{"compound": "CoSi2", "space_group": "Fm-3m", "system": "free-standing 0.61 nm thick (111) film, 6 atomic layers, both faces Si-terminated and cut 0.77 Å above the next Co layer, with 8.2 Cl atoms/nm² adsorbed in an ordered layer on the top face, 300 K, current along [1-21]", "method": "r2SCAN", "remark": "not checked against measurements", "width-normalised ballistic conductance for a chemical potential shift of -0.2 eV [G₀/nm]": 5.41, "width-normalised ballistic conductance for a chemical potential shift of -0.1 eV [G₀/nm]": 4.87, "width-normalised ballistic conductance for a chemical potential shift of +0.1 eV [G₀/nm]": 3.62, "width-normalised ballistic conductance for a chemical potential shift of +0.2 eV [G₀/nm]": 3.42}
{"compound": "Ir", "space_group": "Fm-3m", "system": "freestanding (110) thin film (t = 0.41 nm), conduction along [001] at 300 K, 3 atomic planes thick", "method": "PBEsol + non-self-consistent spin-orbit coupling on rescaled r2SCAN geometries", "remark": "not checked against measurements", "ballistic conductance per unit width [G₀/nm]": 5.77, "ballistic conductance per unit cross-sectional area [×10¹⁵ S/m²]": 1.10, "ballistic conductance per unit area relative to bulk": 0.564, "electrical conductivity normalized to the bulk value for the same constant relaxation time": 0.284}